Simulation summary

cadmium zinc selenide (Cd3ZnSe4) in Pm, no. 6, uniaxial [100] strain of +2.4%, laterally clamped by Stillinger-Weber (force field) -> energy difference ΔE with respect to the unstrained lattice 4.961 meV/atom, uniaxial tensile stress (negative in compression) 2.478 GPa
Cd3S2Se in P3m1, no. 156 by DFT-PBEsol -> a-axis length 4.182 Å, c lattice constant 20.52 Å, crystallographic density Dx 5.132 g/cm³, mean nearest-neighbor separation 2.548 Å, minimum distance from Se to its nearest neighbors 2.606 Å, maximum first-shell bond length around selenium 2.635 Å
Mg2Cd2Se3Te in P3m1, +3.6% biaxial strain in the (0001) plane by SevenNet-0+D3(BJ) (machine-learned potential) -> V/N 30.0 Å^3/atom
hafnium titanium vanadium oxide (HfTi2VO8) in P-4m2, no. 115 by WC -> near-Fermi-level density of states (DOS, window half-width ≈ 0.4 eV) 0.256 states/eV per atom, near-EF spin polarization 83.77 %, largest on-site spin moment 0.880 Bohr magnetons